Calculated properties

Ru(0001) surface with a 1/4 ML p(2×2) oxygen adlayer in hcp hollow sites, Ru atom (bonded to 4 O) of intact adsorbed RuO4, adsorbed at an areal density of 0.99/nm² by PBEsol ΔSCF on r²SCAN+rVV10 geometries (remark: its lab check passed, but had no case like this; partly dissociated, with a bond stretched by over 18%; at best metastable, as a reacted form is lower; less sure for a transition metal in a compound) => Ru 3d5/2 binding energy (referenced to the Fermi level, calibrated to one measured line) 281.14 eV, XPS chemical shift of Ru 3d5/2 from the substrate component 1.15 eV
clean RuAl(110), surface Ru atom (bonded to 6 Al and 4 Ru, and to N of the adsorbate; 0.2 Å above the adsorbate-free surface's top heavy atom) beside intact adsorbed N2O, adsorbed at an areal density of 1.00/nm² by PBEsol ΔSCF on r²SCAN+rVV10 geometries (remark: its lab check passed, but had no case like this; its calibration, in a metal, may not carry over; at best metastable, as a reacted form is lower) => Ru 3d5/2 binding energy (referenced to the Fermi level, calibrated to one measured line) 279.40 eV